1. interstitial C at the metastable form of the coincidence interface of C54 TiSi2(001) with N-terminated wurtzite AlN(000-1), area per solute 0.79 nm², commensurate at 4:9 surface cells, twist angle of 0.1°, in-plane strains of 2.5% and 1.9% in AlN, lattice axes labelled a < b < c: GGA-PBEsol (remark: not checked against measurements; an idealized interface, with no sites tried inside the AlN; the clean interface may be only metastable) segregation energy from an interstitial site in bulk TiSi2 (negative if bound) (most stable site) -1.94 eV
2. interstitial B at the (113) twin grain boundary in C54-phase TiSi<sub>2</sub>, most stable interstitial site, one solute atom per 0.72 nm², with a the shortest axis and c the longest: r²SCAN (remark: not checked against measurements) segregation energy from an interstitial site in bulk TiSi2 (negative if bound) -0.74 eV
3. interstitial F at the coincidence interface of C54 TiSi2(001) with two sheets of graphene, one solute atom per 0.59 nm², matched at 1:4 surface cells, rotated by 0.1°, graphene strained by -2.8% and -3.4%, with a the shortest axis and c the longest: r2SCAN+rVV10 (remark: not checked against measurements; an idealized interface, with no sites tried inside the graphene) segregation energy from an interstitial site in bulk TiSi2 (negative if bound) (most stable site) -3.63 eV
4. interstitial N at the coincidence interface of C54 TiSi2(001) with Si-terminated 3C-SiC(111), area per solute 0.59 nm², commensurate at 3:7 surface cells, twist angle of 10.7°, in-plane strains of 1.6% and 1% in SiC, lattice axes labelled a < b < c: RPBE (remark: not checked against measurements; an idealized interface, with no sites tried inside the SiC) segregation energy from an interstitial site in bulk TiSi2 (negative if bound) (most stable site) -2.37 eV